Computed values

Within SevenNet-0 (machine-learned potential), MoNbW2C2 [#6] is found to have a Voigt–Reuss–Hill shear modulus of 73.96 GPa, a Hill Young's modulus E_H of 202.6 GPa, a Poisson's ratio (Hill) of 0.370, a longitudinal wave velocity of the polycrystalline aggregate of 5.383 km s⁻¹, an aggregate shear-wave velocity V_S of 2.447 km s⁻¹ and a Debye temperature from elastic constants of 349.2 K.
Within MACE-MPA-0 (machine-learned potential), Co2PdSn4 [R-3m] is found to have an average volume per atom of 19.4 Å³ per atom.
Ga7P2As2Sb3 [#160] was studied in PBEsol (remark: without LO-TO splitting), where its highest phonon wavenumber at q = 0 (without LO–TO splitting) equals 348 cm-1.
MoTaNbC3 [P4mm] was studied in AM05, where its average volume per atom equals 10.7 Å³ per atom.